First-principles data

When gaseous SiCl2Br2 (name: dibromodichlorosilane) is calculated with binary-encounter-Bethe (BEB) theory on G0W0 levels//ωB97X-D3(BJ) (remark: not checked against measurements), the electron energy E_max at peak ionization cross section is 65 eV.

When gaseous Sn(OMe)3 (name: trimethoxotin) is calculated with binary-encounter-Bethe (BEB) theory on G0W0 levels//ωB97X-D3(BJ) (remark: not checked against measurements), the electron energy E_max at peak ionization cross section is 78 eV.

We ran binary-encounter-Bethe (BEB) theory on Hartree-Fock orbitals with an ωB97M-V threshold on gaseous SeMe(NiPr2) (name: (diisopropylamido)(methyl)selenium) (remark: not checked against measurements) and found that its electron energy E_max at peak ionization cross section is 72 eV.

We ran binary-encounter-Bethe (BEB) theory on G0W0 levels//ωB97X-D3(BJ) on gaseous InCl2(PH3) (name: dichloro(phosphine)indium) (remark: not checked against measurements) and found that its electron energy E_max at peak ionization cross section is 66 eV.

When gaseous Sn(O)H (name: hydridooxotin) is calculated with binary-encounter-Bethe (BEB) theory on G0W0 levels//ωB97X-D3(BJ) (remark: not checked against measurements), the electron energy E_max at peak ionization cross section is 65 eV.

When gaseous SnF4(NHMe2) (name: (dimethylamine)tetrafluorotin) is calculated with binary-encounter-Bethe (BEB) theory on G0W0 levels//ωB97X-D3(BJ) (remark: not checked against measurements), the electron energy E_max at peak ionization cross section is 96 eV.

When gaseous BMe2(StBu) (name: (tert-butanethiolato)dimethylborane) is calculated with binary-encounter-Bethe (BEB) theory on G0W0 levels//ωB97X-D3(BJ) (remark: not checked against measurements), the electron energy E_max at peak ionization cross section is 70 eV.

We ran binary-encounter-Bethe (BEB) theory on G0W0 levels//ωB97X-D3(BJ) on gaseous C2HF5 (name: pentafluoroethane) (remark: not checked against measurements) and found that its electron energy E_max at peak ionization cross section is 118 eV.

We ran binary-encounter-Bethe (BEB) theory on G0W0 levels//ωB97X-D3(BJ) on gaseous GeMe3(tBu) (name: (tert-butyl)trimethylgermane) (remark: not checked against measurements) and found that its electron energy E_max at peak ionization cross section is 69 eV.

When gaseous SiMe3 (name: trimethylsilyl radical) is calculated with binary-encounter-Bethe (BEB) theory on G0W0 levels//ωB97X-D3(BJ) (remark: not checked against measurements), the electron energy E_max at peak ionization cross section is 66 eV.

When gaseous BCl2(NCO) (name: dichloro(isocyanato)borane) is calculated with binary-encounter-Bethe (BEB) theory on G0W0 levels//ωB97X-D3(BJ) (remark: not checked against measurements), the electron energy E_max at peak ionization cross section is 79 eV.

When gaseous SrBr (name: strontium monobromide) is calculated with binary-encounter-Bethe (BEB) theory on G0W0 levels//ωB97X-D3(BJ) (remark: not checked against measurements), the electron energy E_max at peak ionization cross section is 41 eV.

When gaseous PbOCl2 (name: dichlorooxolead) is calculated with binary-encounter-Bethe (BEB) theory on G0W0 levels//ωB97X-D3(BJ) (remark: not checked against measurements; too low, as an outer core shell is left out), the electron energy E_max at peak ionization cross section is 70 eV.

When gaseous GaMe3(thf) (name: trimethyl(tetrahydrofuran)gallium) is calculated with binary-encounter-Bethe (BEB) theory on Hartree-Fock orbitals with an ωB97M-V threshold (remark: not checked against measurements), the electron energy E_max at peak ionization cross section is 76 eV.

We ran binary-encounter-Bethe (BEB) theory on Hartree-Fock orbitals with an ωB97M-V threshold on gaseous Sn(OEt)4 (name: tetraethoxotin) (remark: not checked against measurements) and found that its electron energy E_max at peak ionization cross section is 82 eV.

We ran binary-encounter-Bethe (BEB) theory on G0W0 levels//ωB97X-D3(BJ) on gaseous AlH(NHtBu) (name: (tert-butylamido)hydridoaluminium) (remark: not checked against measurements) and found that its electron energy E_max at peak ionization cross section is 68 eV.